formula; space group; system; functional; remark; result
PtCl2(CO)2–purge–Si2Cl6–purge–H2–purge sequence for thermal ALD of PtSi on the Si-terminated PtSi(011) substrate (lattice constants b < a < c); -; doses: 10 Pa for 2 s then 100 Pa for 10 s then 100 Pa for 10 s, with 5 s purges; a mean-field microkinetic model on rev-vdW-DF2 (worse than guessing on published processes); "this model missed its lab check; growth from the precursor alone may be false; the model has no sink for the precursor's carbon, so any that stays limits growth; some by-products' volatility is assumed; saturation is unsure, as dense layers rebuild the surface; self-limited growth, off the film's composition"; "net areal density of Pt atoms added per cycle at 300 °C 0.72 atoms/nm²; net areal density of Si atoms added per cycle at 300 °C 0.37 atoms/nm²; net areal density of Pt atoms added per cycle at 400 °C 1.7 atoms/nm²; net areal density of Si atoms added per cycle at 400 °C 0.84 atoms/nm²"
RuAl; Pm-3m; free-standing 3.13 nm thick (100) film, 21 atomic layers, both faces Al-terminated, 300 K, current along [010]; PBEsol + non-self-consistent spin-orbit coupling on rescaled r2SCAN geometries; not checked against measurements; "width-normalized ballistic conductance at ΔE_F = -0.2 eV 52.0 G₀/nm; width-normalized ballistic conductance at ΔE_F = -0.1 eV 48.8 G₀/nm; width-normalized ballistic conductance at ΔE_F = +0.1 eV 39.6 G₀/nm; width-normalized ballistic conductance at ΔE_F = +0.2 eV 35.3 G₀/nm"
β-Si3N4; P63/m; Fe on Si's site, charge -1, spin 5/2, about Cs symmetry, nucleus: Fe with 4 N at 1.89 to 1.90 Å, part of the defect and with the most spin; DD-PBE0 on HSE06 geometries; "transition-metal guests' couplings missed their lab check; the orbital term is left out, and may be large"; "isotropic ⁵⁷Fe hyperfine coupling constant A_iso -15.3 MHz; iron-57 axial hyperfine constant (A∥ − A_iso)/2 0.23 MHz"
reaction [WO(O2)(OH)2(H2O)2] + H2O2 ⇌ [WO(O2)2(H2O)2] + 2 H2O in aqueous solution; -; ligand, in any protonation state: peroxide; PBE0-D3(BJ)/SMD//B3LYP-D4 with 12 explicit outer waters; not checked against measurements, and ωB97M-V/SMD's mean absolute error on binding constants is 1.8 log units; logarithm of the equilibrium constant (log_10 K) at 25 °C 5.2